Simulation summary

r²SCAN run on LiMoPO (#51) finished: ρ = 4.354 g/cm³, average nearest-neighbor distance ⟨d_NN⟩ = 2.058 Å, lattice parameter a = 5.850 Å, cell length b = 3.109 Å, c-axis length = 6.284 Å, ⟨d⟩ from the Mo site to its 2 NNs = 2.011 Å
r²SCAN run on ScNi6Bi (P4/mmm) finished: ρ = 9.694 g/cm³, average nearest-neighbor distance ⟨d_NN⟩ = 2.585 Å, lattice parameter a = 5.256 Å, c-axis length = 3.758 Å, ⟨d⟩ from the Ni site to its 12 NNs = 2.638 Å
r2SCAN+D3(BJ) run on ordered TiS1.25Te0.75 (#156) finished: ρ = 4.562 g/cm³, average nearest-neighbor distance ⟨d_NN⟩ = 2.533 Å, lattice parameter a = 3.523 Å, c-axis length = 24.87 Å, ⟨d⟩ from the Ti site to its 6 NNs = 2.551 Å
GGA-PBEsol run on ordered PdTe0.5Se0.5S (#1), P1 order with 67% unlike pairs finished: ρ = 6.439 g/cm³, average nearest-neighbor distance ⟨d_NN⟩ = 2.338 Å
r²SCAN run on ordered In0.5Ga0.5Bi (#156) finished: ρ = 7.086 g/cm³, average nearest-neighbor distance ⟨d_NN⟩ = 2.801 Å, lattice parameter a = 4.621 Å, c-axis length = 7.635 Å, ⟨d⟩ from the Bi site to its 4 NNs = 2.842 Å
GGA-PBEsol run on NaTaO2 (P63/mmc) finished: ρ = 9.047 g/cm³, average nearest-neighbor distance ⟨d_NN⟩ = 2.187 Å, lattice parameter a = 2.937 Å, c-axis length = 11.60 Å, ⟨d⟩ from the Na site to its 6 NNs = 2.325 Å
rVV10 run on LuIBr (P21/m) finished: ρ = 6.738 g/cm³, average nearest-neighbor distance ⟨d_NN⟩ = 2.897 Å, lattice parameter a = 6.848 Å, cell length b = 3.952 Å, c-axis length = 6.955 Å, conventional unit-cell parameter β = 90.49 degrees
GGA-PBEsol run on LaPb2 (Cmmm) finished: ρ = 10.30 g/cm³, average nearest-neighbor distance ⟨d_NN⟩ = 3.319 Å, lattice parameter a = 4.704 Å, cell length b = 15.74 Å, c-axis length = 4.821 Å, mean first-shell distance at the Pb site = 3.448 Å
r²SCAN run on Cs2SiF6 (#225) finished: ρ = 3.888 g/cm³, average nearest-neighbor distance ⟨d_NN⟩ = 2.031 Å, lattice parameter a = 8.865 Å, ⟨d⟩ from the Si site to its 6 NNs = 1.704 Å; vs experimental value: a = 8.89 Å (K2PtCl6 type (J1_1))
r²SCAN run on Au3Cd (#139) finished: ρ = 16.12 g/cm³, average nearest-neighbor distance ⟨d_NN⟩ = 2.944 Å, lattice parameter a = 4.163 Å, c-axis length = 8.360 Å, ⟨d⟩ from the Cd site to its 12 NNs = 2.948 Å
r²SCAN run on Ge3Si4C3 (#8), at 4 GPa finished: ρ = 4.378 g/cm³, average nearest-neighbor distance ⟨d_NN⟩ = 1.999 Å, ΔV/V = -2.735 %
r²SCAN run on MgPb3SnSe5 (#160) finished: ρ = 7.067 g/cm³, average nearest-neighbor distance ⟨d_NN⟩ = 2.975 Å, lattice parameter a = 4.238 Å, c-axis length = 52.55 Å, ⟨d⟩ from the Se site to its 6 NNs = 3.012 Å
r²SCAN run on SnGa4O7 (#7) finished: ρ = 4.987 g/cm³, average nearest-neighbor distance ⟨d_NN⟩ = 1.863 Å, lattice parameter a = 6.402 Å, cell length b = 5.327 Å, c-axis length = 10.37 Å, conventional unit-cell parameter β = 106.3 degrees
r²SCAN run on HfMnCoRh (#216), +1% uniaxial strain along [001] finished: ρ = 11.03 g/cm³, average nearest-neighbor distance ⟨d_NN⟩ = 2.684 Å, d_min(Hf–first shell) = 2.684 Å, distance from Hf to its farthest first-shell neighbor = 2.684 Å, mean ε_trans = -0.396 %
GGA-PBEsol run on NbMoRuCu (#216) finished: ρ = 10.15 g/cm³, average nearest-neighbor distance ⟨d_NN⟩ = 2.658 Å, lattice parameter a = 6.138 Å, ⟨d⟩ from the Cu site to its 8 NNs = 2.658 Å
r²SCAN run on AgY3As2Te2 (#115) finished: ρ = 5.083 g/cm³, average nearest-neighbor distance ⟨d_NN⟩ = 2.811 Å, lattice parameter a = 5.171 Å, c-axis length = 9.525 Å, ⟨d⟩ from the Y site to its 4 NNs = 2.843 Å
r²SCAN run on YW4Cu3O12 (#204) finished: ρ = 9.220 g/cm³, average nearest-neighbor distance ⟨d_NN⟩ = 2.033 Å, lattice parameter a = 7.575 Å, ⟨d⟩ from the W site to its 6 NNs = 1.981 Å
r²SCAN run on Cs2TiCl4IBr (#107) finished: ρ = 3.616 g/cm³, average nearest-neighbor distance ⟨d_NN⟩ = 2.728 Å, lattice parameter a = 7.709 Å, c-axis length = 10.23 Å, ⟨d⟩ from the Ti site to its 6 NNs = 2.453 Å
r²SCAN run on Ni3Pt5Si4 (I-42m), I-42m order with 42% unlike pairs finished: ρ = 12.29 g/cm³, average nearest-neighbor distance ⟨d_NN⟩ = 2.361 Å, lattice parameter a = 5.584 Å, c-axis length = 10.96 Å
r²SCAN run on Cd2SnSSe2 (P-3m1) finished: ρ = 6.279 g/cm³, average nearest-neighbor distance ⟨d_NN⟩ = 2.836 Å, lattice parameter a = 4.053 Å, c-axis length = 9.917 Å, ⟨d⟩ from the Cd site to its 6 NNs = 2.816 Å
HSE run on Mg4Nb2Se9 (#176) finished: ρ = 4.639 g/cm³, average nearest-neighbor distance ⟨d_NN⟩ = 2.492 Å, lattice parameter a = 6.672 Å, c-axis length = 18.46 Å, mean first-shell distance at the Se site = 2.660 Å
r2SCAN+D3(BJ) run on C16H11IO (#1) finished: ρ = 1.824 g/cm³, average nearest-neighbor distance ⟨d_NN⟩ = 1.181 Å, lattice parameter a = 3.995 Å, cell length b = 6.472 Å, c-axis length = 12.66 Å, mean first-shell distance at the I site = 2.095 Å
GGA-PBEsol run on Pb2Zn2SnSe5 (R3m) finished: ρ = 7.423 g/cm³, average nearest-neighbor distance ⟨d_NN⟩ = 2.810 Å, lattice parameter a = 4.044 Å, c-axis length = 100.3 Å, ⟨d⟩ from the Zn site to its 6 NNs = 2.705 Å
r²SCAN run on Ti3CoS6 (#148) finished: ρ = 3.974 g/cm³, average nearest-neighbor distance ⟨d_NN⟩ = 2.354 Å, lattice parameter a = 5.851 Å, c-axis length = 16.70 Å, ⟨d⟩ from the Co site to its 6 NNs = 2.325 Å
GGA-PBEsol run on Ni5CoCu4Bi2 (#8) finished: ρ = 10.82 g/cm³, average nearest-neighbor distance ⟨d_NN⟩ = 2.457 Å, lattice parameter a = 13.46 Å, cell length b = 3.746 Å, c-axis length = 7.176 Å, conventional unit-cell parameter β = 119.6 degrees
GGA-PBEsol run on CoAgCu2 (#10) finished: ρ = 9.697 g/cm³, average nearest-neighbor distance ⟨d_NN⟩ = 2.574 Å, lattice parameter a = 4.540 Å, cell length b = 2.574 Å, c-axis length = 4.582 Å, conventional unit-cell parameter β = 109.9 degrees
r²SCAN run on InYPd5AsP (#99) finished: ρ = 9.256 g/cm³, average nearest-neighbor distance ⟨d_NN⟩ = 2.578 Å, lattice parameter a = 4.154 Å, c-axis length = 8.752 Å, ⟨d⟩ from the In site to its 12 NNs = 2.889 Å
r²SCAN run on NiAuPd3In (#187) finished: ρ = 12.18 g/cm³, average nearest-neighbor distance ⟨d_NN⟩ = 2.620 Å, lattice parameter a = 4.493 Å, c-axis length = 5.381 Å, mean first-shell distance at the Pd site = 2.862 Å
r²SCAN run on Li5HF4 (#12) finished: ρ = 2.347 g/cm³, average nearest-neighbor distance ⟨d_NN⟩ = 1.983 Å, lattice parameter a = 9.352 Å, cell length b = 2.814 Å, c-axis length = 6.905 Å, conventional unit-cell parameter β = 119.6 degrees
GGA-PBEsol run on WCo4Ga3 (#123) finished: ρ = 11.13 g/cm³, average nearest-neighbor distance ⟨d_NN⟩ = 2.470 Å, lattice parameter a = 2.743 Å, c-axis length = 12.47 Å, ⟨d⟩ from the W site to its 8 NNs = 2.604 Å
GGA-PBEsol run on ordered Hf0.5Zr0.5CoCuZn (#115) finished: ρ = 9.726 g/cm³, average nearest-neighbor distance ⟨d_NN⟩ = 2.611 Å, lattice parameter a = 4.268 Å, c-axis length = 6.050 Å, ⟨d⟩ from the Cu site to its 8 NNs = 2.616 Å
r²SCAN run on La9Fe2Sn3 (#164) finished: ρ = 6.729 g/cm³, average nearest-neighbor distance ⟨d_NN⟩ = 2.822 Å, lattice parameter a = 7.357 Å, c-axis length = 9.044 Å, ⟨d⟩ from the Fe site to its 6 NNs = 2.603 Å